Simulation summary

Compound & Space group & Case & Functional & Remark & Result \\
\hline
rhombohedral Sc₂InS & R3m, rhombohedral & (11-20) surface plane, film 5.3 angstroms in thickness & vdW-DF3-opt2 & - & work function 3.62 eV \\
rhombohedral Sc₄AgZn₂In & R-3m, rhombohedral & Zn-site Al (Al_Zn), 1 out of 8 & DFT (r2SCAN) & - & substitution energy E_sub -0.14 eV \\
hexagonal Ta₂WVS₈ & P-6m2, hexagonal & S-site P (P_S) (site 4 of 4), 1 out of 24 & rVV10 & - & DOS within ~0.4 eV of EF 0.517 states/eV per atom; maximum atom-resolved spin moment 0.885 μB \\
trigonal ordered Hf₁.₅Zr₀.₅N & P-3m1, trigonal & neutral Zr self-interstitial (Zrᵢ), vs. pure elements, 36 atoms/cell & PET-OMAD-S (machine-learned potential) & - & formation energy E_f 5.96 eV \\
CrMoAs2 & Pmc21 & (110) surface, 14.5 Å film & DFT (r2SCAN) & doubtful: it includes the strain energy of another functional's geometry & γ_surf 0.66 J/m² \\
eta-Ti₄Ni₂O & - & Ti-site Hf (Hf_Ti) (16-fold site), 1 out of 16 & DFT-PBEsol & - & substitution energy E_sub 0.20 eV \\
tetragonal Zr₂NbIn & P4/mmm, tetragonal & (110) surface plane, film 12.4 angstroms in thickness & DFT (r2SCAN) & - & DOS within ~0.2 eV of EF 1.104 states/eV per atom \\
rhombohedral BaCa₆ & R-3, rhombohedral & (11-20) surface plane, film 8.2 angstroms in thickness & optB86b-vdW & - & work function 2.81 eV \\
hexagonal TiCoSn & P6₃/mmc, hexagonal & - & DFT (LDA) & doubtful: it includes the strain energy of another functional's geometry & ΔHf -0.29 eV/atom \\
cation-ordered rock-salt lithium orthoniobate & - & Nb-site Al (Al_Nb), 1 out of 4 & r2SCAN+D3(BJ) & - & net spin magnetisation per cell 2 μB; maximum atom-resolved spin moment 0.554 μB \\
hexagonal Sc₃Sn₃Si₂ & P-62m, hexagonal & - & MS2 & doubtful: it includes the strain energy of another functional's geometry & ΔHf -0.47 eV/atom \\
monoclinic Cu₂PbS₂Se & Cm, monoclinic & - & hybrid DFT (HSE06) & - & DOS within ~0.4 eV of EF 0.335 states/eV per atom \\